First-principles data

KLiMnS<sub>2</sub> (I-4m2) by PBEsol (remark: not the ground state) => ΔE<sub>f</sub> -1.01 eV/atom
MoSn<sub>2</sub>Te<sub>6</sub> (C2/m) by MACE-MPA-0 (machine-learned potential) (remark: doubtful: it includes the strain energy of another functional's geometry) => ΔE<sub>f</sub> -0.12 eV/atom
TaNb<sub>2</sub>VC<sub>2</sub> (Cm) by PET-OMAD-S (machine-learned potential) => ΔE<sub>f</sub> -0.54 eV/atom
Hf<sub>2</sub>PbSiO<sub>8</sub> (I-4m2) by PBEsol => ΔE<sub>f</sub> -2.63 eV/atom
epsilon-FeSi (P213) by PBEsol => ΔE<sub>f</sub> -0.64 eV/atom; vs experimental value: formation enthalpy -78.8 kJ/mol (298.15 K)
TiZn<sub>2</sub> (Fd-3m), starting from the Fd-3m phase by PBEsol => ΔE<sub>f</sub> -0.21 eV/atom
ordered Al<sub>0.2</sub>Ga<sub>0.8</sub>P<sub>0.6</sub>As<sub>0.4</sub> (R3m) by r2SCAN (remark: doubtful: it includes the strain energy of another functional's geometry) => ΔE<sub>f</sub> -0.53 eV/atom
ordered CoNiGe<sub>0.5</sub>Si<sub>1.5</sub> (Pm) by revPBE (remark: doubtful: it includes the strain energy of another functional's geometry) => ΔE<sub>f</sub> -0.41 eV/atom
SnMgGe<sub>2</sub>N<sub>4</sub> (Cm) by PBEsol (remark: doubtful) => ΔE<sub>f</sub> -0.21 eV/atom
SnPtSSe<sub>3</sub> (Pm) by LDA (remark: doubtful: it includes the strain energy of another functional's geometry) => ΔE<sub>f</sub> -0.41 eV/atom
Ba<sub>2</sub>YZn<sub>4</sub>O<sub>8</sub> (Cmmm) by rev-vdW-DF2 (remark: doubtful: it includes the strain energy of another functional's geometry) => ΔE<sub>f</sub> -2.16 eV/atom
AlB<sub>4</sub>N<sub>3</sub>As<sub>2</sub> (Cm) by r2SCAN+rVV10 (remark: doubtful: it includes the strain energy of another functional's geometry) => ΔE<sub>f</sub> -0.40 eV/atom
O6 Ru1 Sn1 Sr2 (I4/m, #87) by BLYP (remark: not the ground state; doubtful: it includes the strain energy of another functional's geometry) => ΔE<sub>f</sub> -2.07 eV/atom
indium arsenide (InAs) (P6<sub>3</sub>/mmc) by PET-OMat-S (machine-learned potential) => ΔE<sub>f</sub> 0.00 eV/atom; vs experimental value: InAs (ZnS type, F-43m): formation enthalpy -57.7 kJ/mol (298 K)
ordered PbZr<sub>0.5</sub>Ti<sub>0.5</sub>O<sub>3</sub> (P4/mmm) by PBEsol => ΔE<sub>f</sub> -2.41 eV/atom
ordered Sn<sub>0.25</sub>Ge<sub>0.75</sub>Br<sub>2</sub> (P-6m2) by rev-vdW-DF2 => ΔE<sub>f</sub> -0.74 eV/atom
InAg7S4 (C2/m) by r2SCAN+rVV10 (remark: doubtful: it includes the strain energy of another functional's geometry) => ΔE<sub>f</sub> -0.08 eV/atom
YGaAlN<sub>3</sub> (P1) by PET-OMAD-S (machine-learned potential) => ΔE<sub>f</sub> -1.22 eV/atom
NiAs-type nickel selenide by r2SCAN (remark: doubtful: it includes the strain energy of another functional's geometry) => ΔE<sub>f</sub> -0.27 eV/atom; vs experimental value: NiSe (phase not stated): formation enthalpy -74.893 kJ/mol
SnBi2S2Te2 (I-4m2) by PET-MAD-S 1.6 (machine-learned potential) => ΔE<sub>f</sub> -0.18 eV/atom
Ag<sub>4</sub>Sn (Ccce) by PBEsol => ΔE<sub>f</sub> 0.13 eV/atom
PtSn<sub>2</sub>S<sub>6</sub> (P-3m1) by PBE+D3(BJ) => ΔE<sub>f</sub> -0.51 eV/atom
scandium aluminate (ScAlO<sub>3</sub>) (I4/mcm) by PBE (remark: doubtful: it includes the strain energy of another functional's geometry) => ΔE<sub>f</sub> -3.02 eV/atom
ScPb<sub>2</sub>TaO<sub>6</sub> (P4/mmm), optimization started from an orthorhombic Pmmm cell by PBEsol => ΔE<sub>f</sub> -2.37 eV/atom